Calculated properties

wurtzite-structure GaN with 41.7% of its cation sites occupied by Sc, (0001) layer under equibiaxial strain of -1%, one Ga28Sc20N48 special quasi-random cell, domain-wall-free polarity inversion through the h-BN-like layered structure by r2SCAN (remark: not checked against measurements) -> polarization reversal barrier 325.8 meV per formula unit, relative energy of the reversed state (initial state = 0, dopants not redistributed) -1.4 meV per formula unit
wurtzite-structure ZnO with 4.17% of its cation sites occupied by Sr, unstressed, one Zn46Sr2O48 SQS, +P to −P along the lowest unconstrained path located, 48 f.u. switched by r2SCAN (remark: not checked against measurements) -> polarization reversal barrier 54.3 meV per formula unit
Ti-doped polar orthorhombic Hf0.5Zr0.5O2 (Pca2₁) with Ti on 6.25% of cation sites, -3% biaxially strained (001) film, disorder represented by a single Hf15Zr15Ti2O64 SQS, concerted polarization flip, polar and spacer layers exchanging roles by r²SCAN+rVV10 (remark: not checked against measurements) -> polarization reversal barrier 73.2 meV per formula unit, relative energy of the reversed state (initial state = 0, dopants not redistributed) 0.2 meV per formula unit, switched charge density along c divided by two (Ps) 65.3 μC cm⁻²
wurtzite-structure AlN with 16.7% of its cation sites occupied by Nd, fully relaxed, one Al40Nd8N48 SQS, uniform switching through the layered hexagonal (P6_3/mmc) structure by r2SCAN (remark: not checked against measurements) -> polarization reversal barrier 308.1 meV per formula unit, relative energy of the reversed state (initial state = 0, dopants not redistributed) 10.2 meV per formula unit, switched charge density along c divided by two (Ps) 121.6 μC cm⁻²
polar orthorhombic (Pca21) HfO2 with Al on 6.25% of the cation sites, compensating vacancies on 1.56% of the O sites and uncompensated vacancies on 1.56% of the O sites, stress-free, one quasi-random Hf30Al2O62 cell, uniform polarization reversal through the tetragonal structure by r2SCAN (remark: not checked against measurements; the tetragonal structure is distorted) -> polarization reversal barrier 77.5 meV per formula unit, relative energy of the reversed state (initial state = 0, dopants not redistributed) 55.9 meV per formula unit, switched charge density along c divided by two (Ps) 49.8 μC cm⁻²
polar orthorhombic (Pca21) HfO2 with Al on 6.25% of the cation sites and F on 3.12% of the anion sites, stress-free, one quasi-random Hf30Al2O62F2 cell, lowest unconstrained path found for polarization reversal in 32 formula units by HSE06 on r²SCAN+rVV10 geometries (remark: not checked against measurements) -> polarization reversal barrier 58.9 meV per formula unit
Mg-doped polar orthorhombic HfO2 (Pca2₁) with Mg on 3.12% of cation sites and charge-compensating vacancies on 1.56% of O sites, biaxially strained (-2%) (001) film, single Hf31MgO63 SQS, coherent polarization reversal through the tetragonal structure by r²SCAN+rVV10 (remark: not checked against measurements) -> polarization reversal barrier 70.8 meV per formula unit, relative energy of the reversed state (initial state = 0, dopants not redistributed) 11.8 meV per formula unit, switched charge density along c divided by two (Ps) 56.0 μC cm⁻²
wurtzite-structure AlN with 8.33% of its cation sites occupied by B, (0001) layer under equibiaxial strain of +1%, one Al44B4N48 special quasi-random cell, domain-wall-free polarity inversion through the h-BN-like layered structure by PBEsol (remark: not checked against measurements) -> polarization reversal barrier 315.7 meV per formula unit, relative energy of the reversed state (initial state = 0, dopants not redistributed) 0.0 meV per formula unit
wurtzite-structure AlN with 16.7% of its cation sites occupied by Sc, (0001)-oriented film at +3% biaxial strain, single Al40Sc8N48 special quasirandom structure, lowest unconstrained polarization-switching path found for 48 formula units by PBEsol (remark: not checked against measurements) -> polarization reversal barrier 56.1 meV per formula unit
wurtzite GaN co-doped with Zn (16.7% of cation sites) and Ti (16.7% of cation sites), unstressed, one Ga32Zn8Ti8N48 SQS, +P to −P along the lowest unconstrained path located, 48 f.u. switched by r2SCAN (remark: not checked against measurements) -> polarization reversal barrier 99.6 meV per formula unit
wurtzite GaN with In on 33.3% of the cation sites, (0001) film at -3% biaxial strain, one quasi-random Ga32In16N48 cell, lowest unconstrained path found for polarization reversal in 48 formula units by r2SCAN (remark: not checked against measurements) -> polarization reversal barrier 111.7 meV per formula unit
wurtzite AlN co-doped with Ca (25% of cation sites) and Ta (12.5% of cation sites), fully relaxed, one Al30Ca12Ta6N48 SQS, uniform switching through the layered hexagonal (P6_3/mmc) structure by PBEsol (remark: not checked against measurements) -> polarization reversal barrier 121.9 meV per formula unit, relative energy of the reversed state (initial state = 0, dopants not redistributed) 19.2 meV per formula unit, switched charge density along c divided by two (Ps) 113.6 μC cm⁻²
Ti-doped polar orthorhombic ZrO2 (Pca2₁) with Ti on 6.25% of cation sites, -3% biaxially strained (111) film, disorder represented by a single Zr30Ti2O64 SQS, concerted polarization flip, polar and spacer layers exchanging roles by LDA (remark: not checked against measurements) -> polarization reversal barrier 23.8 meV per formula unit, relative energy of the reversed state (initial state = 0, dopants not redistributed) 0.0 meV per formula unit, switched charge density along c divided by two (Ps) 64.4 μC cm⁻²
polar orthorhombic (Pca21) HfO2 with Sr on 3.12% of the cation sites and compensating vacancies on 1.56% of the O sites, (111) film at +3% biaxial strain, one quasi-random Hf31SrO63 cell, uniform polarization reversal with oxygen crossing the cation planes, through Pbcm by LDA (remark: not checked against measurements) -> polarization reversal barrier 170.7 meV per formula unit, relative energy of the reversed state (initial state = 0, dopants not redistributed) -1.7 meV per formula unit, switched charge density along c divided by two (Ps) 72.2 μC cm⁻²
layer-ordered wurtzite ZnO with Mg on 50% of cation sites, all in every second (0001) cation layer, lowest unconstrained ferroelectric switching pathway identified for 48 f.u., Zn24Mg24O48 supercell, zero external stress by r2SCAN (remark: not checked against measurements; its saddle is one of uniform reversal) -> polarization reversal barrier 39.6 meV per formula unit
polar orthorhombic (Pca21) Hf0.5Zr0.5O2 with Ni on 9.38% of the cation sites and compensating vacancies on 4.69% of the O sites, stress-free, one quasi-random Zr15Hf14Ni3O61 cell, lowest unconstrained path found for polarization reversal in 32 formula units by r2SCAN (remark: not checked against measurements) -> polarization reversal barrier 49.0 meV per formula unit